Calculations on an O atom (neighbours Zn at 2.04 Å (which has 4 O), In at 2.17 Å (5 O), In at 2.18 Å (5 O), In at 2.50 Å (5 O); 2.21 Å from the defect) at an O vacancy (charge +2; the missing O was bonded to 3 In and 1 Zn; nearest metals Zn at 2.1 Å, In at 2.4 Å, In at 2.5 Å, In at 3.0 Å and Zn at 3.7 Å) in amorphous indium-zinc oxide (2:1 In:Zn) (smeared by 1 eV, energy axis anchored to the peak position measured for ZnO) with r²SCAN with a full core hole (remark: such values missed their lab check; a learned potential made the glass; includes a lasting rearrangement of the glass) yield an onset energy of the oxygen K-edge NEXAFS spectrum at the 0.25 Mb level of 531.03 eV, a centre of gravity of the oxygen K-edge X-ray absorption spectrum over 528–548 eV of 537.97 eV, an energy position of peak 1 of 3 in the O K-edge X-ray absorption near-edge structure of 532.3 eV, an O K-edge photoabsorption peak location (no. 2 of 3) of 534.9 eV and an O K-edge absorption peak energy (3rd of 3 peaks) of 538.5 eV.
Calculations on an O vacancy near the interface of amorphous Hf0.5Zr0.5O2 on amorphous SiO2 (2.7 Å into the amorphous Hf0.5Zr0.5O2 from interface 1, total charge +1, reaction: H in the O vacancy → the vacancy + H on a nearby anion) with r²SCAN (remark: one path at one site in one model; only H's modes are counted; not checked against measurements) yield a ΔZPE of the forward barrier for H of 0.055 eV, a zero-point vibrational energy (ZPVE) correction to the forward barrier height, deuterium case of 0.039 eV, a change in reverse barrier height due to zero-point energy, H case of -0.046 eV, a ZPE correction to the reverse activation energy (D) of -0.033 eV, a zero-point energy contribution to ΔE of reaction, with hydrogen of 0.101 eV and a difference in zero-point energy between products and reactants, with deuterium of 0.071 eV.
With r²SCAN, we obtain for a regular Si-O bond near the interface of nitrided SiO2 on Si(001) (0.9 Å into the amorphous SiO2 from interface 1, total charge 0, reaction: among the atoms of Si-O + H2O, a step that breaks O-H and forms Si-O and O-H) (remark: one path at one site in one model; a more direct path may be much lower; a higher saddle may be missing; the reactants have a lower arrangement; not checked against measurements) a forward activation energy of 2.01 eV.
Calculations on an O atom (bonded to 2 In and 1 Ga; 3.02 Å from the defect) at an O vacancy holding one H (charge +1; as H on metal; the missing O was bonded to 3 Ga; nearest metals Ga at 1.9 Å, Ga at 1.9 Å, Ga at 2.6 Å, In at 3.2 Å and Ga at 3.3 Å) in amorphous In-Ga oxide (In:Ga = 1:2) with HSE06 on r²SCAN geometries (remark: such values missed their lab check; a learned potential made the glass) yield an electric quadrupole coupling constant C_Q of the O-17 nucleus of 5.74 MHz.
With transition-state theory with Eckart tunneling on PW6B95-D3(BJ)//ωB97X-D3(BJ), we obtain for the gas-phase protolysis Ru(C2H5)Cp(CO)2 + PH3 → Ru(PH2)Cp(CO)2 + C2H6 (remark: the same calculation in ωB97M-V missed its lab check on rates; part of the path wasn't followed, so the barrier may be higher) a log10 k_HPL at 100 °C (k in cm³/molecule/s) of -40.1, a log10 k_HPL at 200 °C (k in cm³/molecule/s) of -34.5, a log10 k_HPL at 300 °C (k in cm³/molecule/s) of -30.8 and a log10 k_HPL at 400 °C (k in cm³/molecule/s) of -28.1.
With r²SCAN on r²SCAN+rVV10 geometries, we obtain for an N atom (bonded to H and 2 C, and to Al of the surface; donating 2 H bonds to F) of intact adsorbed HNMe2 on AlN(0001), with three F for every four top Al atoms (coverage 1.00 per nm²) (remark: the slab has an unscreened polarization field; a bond of the surface opens) a ground-state partial charge on N from Bader analysis of -1.36 e, a final-state partial charge on N from Bader analysis, including the charge of the core hole of -1.29 e and an adsorbate's uptake of Bader electrons in response to core ionisation (overstates the charge transfer) of 0.17.
With HISS, we obtain for a Si vacancy with added H near the interface of pseudomorphic Si0.75Ge0.25 on Si(001) (3.4 Å into the Si0.75Ge0.25 from interface 1) (remark: one site in one model; the same calculation in HSE06 missed its lab check) a thermodynamic charge-state transition energy (+1/0) from the valence band top of Si0.75Ge0.25 of 0.01 eV and a thermodynamic charge-state transition energy (0/-1) from the valence band top of Si0.75Ge0.25 of 0.73 eV.
With DD-PBE0 on r²SCAN+rVV10 geometries, we obtain for Sb-substituted anatase TiO2 with 4 of the Ti atoms replaced and 1 removed in every 12 formula units (most stable of the configurations tested, unstressed, P1 space group) (remark: not checked against measurements) a calculated bandgap energy of 4.55 eV.
With r²SCAN, we obtain for the Mg–Ti complex (Mg_Si–Ti_Si) in 4H-SiC (4H polytype, charge -1, C1 symmetry, local vibrational mode: the 4th highest of 4, mostly of atoms other than the defect's Mg, in a phonon gap) (remark: its lab check passed, but had no case like this) a Δω_harm (²⁴Mg → ²⁶Mg at the defect Mg) of -0.6 1/cm.
With HSE06+D3(BJ), we obtain for an S vacancy with 2 H atoms added near the interface between amorphous Al2O3 and monolayer MoS2 (distance to interface 1 = 1.5 Å, in 1L-MoS2) (remark: one site in one model; this method missed its lab check) a 95Mo isotropic hyperfine interaction at the main spin-bearing atom, charge state -1 of 58.7 MHz.
Calculations on the C–H complex (C_N–H_i) in h-BN (at the measured lattice, charge -1, spin 1/2, about C3v symmetry, nucleus: B with 2 N at 1.45 Å and 1 C at 1.51 Å, 2.16 Å from the atom with the most spin, mean of 3 alike) with HSE06 (remark: this charge is never the stable one) yield a ¹¹B quadrupolar coupling constant CQ of 3.98 MHz, an EFG asymmetry parameter η of 0.36, a site spin magnetisation (Voronoi-cell integration) of 0.070 electrons, a s-orbital spin population in the atom's PAW sphere of 0.003 electrons and a site-projected net spin of p character (PAW sphere) of 0.037 electrons.
With DD-RSH-CAM, we obtain for Co on Mg's site in Mg3CdTe4 in P-43m (an ordered alloy) (remark: this method missed its lab check) a single stable charge state of the dopant of 0.00 e.
With HSE06, we obtain for Zr on Y's site next to a vacancy of O in cubic Y2O3 in Ia-3 (in its lowest form at each charge) (remark: the supercell may bias an open shell's anisotropy; not checked against measurements) a ΔE^f (q = 0, hydrostatic, ΔV/V0 = -1.5%) of -46 meV, a ΔE^f (q = 0, hydrostatic, ΔV/V0 = +1.5%) of 39 meV, a ΔEf at -2% biaxial strain in the (001) plane, lowest-energy defect orientation, q = 0 of -78 meV, a ΔEf at +2% biaxial strain in the (001) plane, lowest-energy defect orientation, q = 0 of 39 meV, a formation enthalpy change of the defect in charge state 0 with uniaxial loading along [110] to -1% strain, preferred orientation of -38 meV and a formation enthalpy change of the defect in charge state 0 with uniaxial loading along [110] to +1% strain, preferred orientation of -12 meV.
Calculations on rutile-type TiO2 with 3 Ta and 1 Li substituted on the Ti sublattice per 16-formula-unit cell (lowest-energy ordering found, stress-free Cm structure, ideal rutile setting with a ≤ b, clamped single-domain response at 0 K) with PBEsol (remark: the same calculation in r2SCAN+rVV10 missed its lab check; the rutile cell can't hold a distortion that may lower it; functionals disagree on how polar it is; the cell is polar, so this may be a frozen ferroelectric's response; undoped rutile TiO2 comes out much too soft) yield an average static permittivity ⟨εs⟩ of 221, an εa(0) of 229, a static permittivity in the b direction of 229 and a static relative permittivity along the c axis of 206.
Calculations on the etch step CH2F2(g) → CH2F (on 1 O) + F (on 2 In) (CH2F2 breaking its C-F bond) on clean bixbyite-type In2O3(111) (in-plane cell area of 1.78 nm²) with r²SCAN+rVV10 (remark: charges from the smooth valence density) yield a Bader charge on the reacting In in the TS of 1.97 e, a Bader charge on the reacting O in the TS of -1.18 e, a Bader charge on the reacting C in the TS of 0.79 e and a Bader charge on the reacting F in the TS of -0.72 e.
With r²SCAN on r²SCAN+rVV10 geometries, we obtain for the adsorbed product of the step O-H* + P(NMe2)3 → O-P(NMe2)2* + HNMe2 on SiO2(101) (α-cristobalite, single SiOH: 4.9 nm⁻²) (θ = 0.61 nm⁻²) (remark: the product may have lower forms) a change in vacuum level on adsorption (after minus before) of -0.61 eV.